Calculated properties

TaSiP (space group P4/nmm)
functional: r2SCAN meta-GGA
energy of formation: -0.66 eV/atom

Ca4Bi6O13 (space group Amm2)
functional: MS-PBEl
remark: doubtful: it includes the strain energy of another functional's geometry
energy of formation: -1.74 eV/atom

TiRuCN (space group R-3m)
functional: PET-OMAD-S (machine-learned potential)
energy of formation: -0.38 eV/atom

Ag4CuAu3P4 (space group I-42m)
functional: PBEsol+D3
remark: doubtful: it includes the strain energy of another functional's geometry
energy of formation: 0.19 eV/atom

MoCu4Al3 (space group P4/mmm)
functional: r2SCAN meta-GGA
energy of formation: -0.09 eV/atom

HfPtNi2 (space group P4/mmm)
functional: BEEF-vdW
energy of formation: -0.73 eV/atom

Li2MgH4 (space group I4/mmm)
functional: HSE06 hybrid DFT
energy of formation: -0.21 eV/atom

TiNbAl2 (space group Pmn2_1)
functional: AM05
remark: doubtful: it includes the strain energy of another functional's geometry
energy of formation: -0.32 eV/atom

Ba3Lu4O9 (space group R32)
functional: SevenNet-l3i5 (machine-learned potential)
energy of formation: -3.27 eV/atom

CN2OS2 (space group P2_12_12_1)
functional: PBEsol+D3
remark: doubtful: it relaxed to a cell whose proportions differ from the given one's by over 8%
energy of formation: 0.02 eV/atom

LiLuC (space group F-43m)
functional: HSE06 hybrid DFT
remark: doubtful: it includes the strain energy of another functional's geometry
energy of formation: -0.26 eV/atom

Bi3AlSe6 (space group R3m)
functional: HSE06+D3(BJ)
energy of formation: -0.51 eV/atom